Computed values

## NiAs-type TiSe [#194], (10-10)-oriented surface
GGA-PBE results
workfunction: 3.89 eV